Computed values

compound & symmetry & case & method & remark & result & experiment \\
\hline
zinc-blende ZnSe & F-43m & Ni on Zn's site & HSE06 & less sure for a partly filled d or f shell; the host's gap may be too narrow; this method missed its lab check & transition level above valence band (0/-1) 1.80 eV; transition level below conduction band (0/-1) 0.62 eV & ZnSe (F-43m): defect level above the valence band = 1.85 eV (for Ni, single acceptor (0/-)), defect level above the valence band = 1.85 eV (for Ni, acceptor (-/0), substitutional on cation site) \\
clean NiSi(010) slab (Miller indices referred to the Pnma cell with b shortest) & - & N atom (bonded to N, and to Si and Ni of the surface) of intact adsorbed N2O, surface concentration Γ = 0.89 nm⁻² & r2SCAN ΔSCF on r2SCAN+rVV10 geometries & not checked against measurements; the thin slab distorts; the surface is metastable, as it has a lower form; at best metastable, as a reacted form is lower; a bond of the surface opens & core-level N 1s binding-energy shift (relative to N bonded to N in gaseous N2O, after adding the adsorbate-free surface's work function) -6.07 eV; initial-state part of the N 1s shift (relative to N bonded to N in gaseous N2O, after adding the adsorbate-free surface's work function) -0.42 eV; final-state (screening) part of the N 1s shift (relative to N bonded to N in gaseous N2O, after adding the adsorbate-free surface's work function) -5.65 eV & - \\
polar orthorhombic HfO$_2$ (space group Pca2_1) with 6.25% of the cations replaced by Ta and 3.12% of the anions replaced by N & - & 0 GPa, one Hf$_{30}$Ta$_2$O$_{62}$N$_2$ quasirandom supercell, lowest of the unconstrained ferroelectric switching paths found, 32 formula units & PBEsol & not checked against measurements & switching barrier 59.9 meV per formula unit & - \\
the gas-phase dissociation PO(OH)2⁺ → P(OH)2⁺ + O & - & - & ωB97M-V//ωB97X-D3(BJ) & not checked against measurements & dissociation energy at 0 K 4.33 eV & - \\
bare wurtzite ZnO(10-10) & - & reaction Zn* + NbCl5(g) → [1 Nb in Zn's place, with 3 Cl adsorbed]* + ZnCl2(g) at a top Zn atom (originally bonded to 3 O), 1.34 nm² cell & r2SCAN+rVV10 & not checked against measurements & reaction energy of the conversion -3.92 eV & - \\
SiCl3CH2CHCH2 adsorbed on Co/Si-terminated CoSi2(110) & - & - & detailed balance with unit sticking on r2SCAN+rVV10//rev-vdW-DF2 & the same calculation in rev-vdW-DF2 missed its lab check on binding energies & log10 of the desorption rate constant in s⁻¹ (200 °C) 2.7; log10 of the desorption rate constant in s⁻¹ (300 °C) 5.6; log10 of the desorption rate constant in s⁻¹ (400 °C) 7.6 & - \\
Cu(Me-amd) adsorbed on Cu(111) & - & Me-amd: N,N'-dimethylacetamidinate & RPBE//rev-vdW-DF2 & the same calculation in rev-vdW-DF2 missed its lab check on binding energies & harmonic free energy of adsorption at 10 Pa (200 °C) 0.11 eV; harmonic free energy of adsorption at 10 Pa (300 °C) 0.43 eV; harmonic free energy of adsorption at 10 Pa (400 °C) 0.74 eV & - \\
IrSi & Pnma, #62 & isolated [100] wire in vacuum, 0.95 nm in diameter,, 28 atoms/cell, cell formula Ir$_{14}$Si$_{14}$ & PBEsol + non-self-consistent spin-orbit coupling on rescaled r2SCAN geometries & - & density of states at the Fermi level 0.623 states/(eV atom) & - \\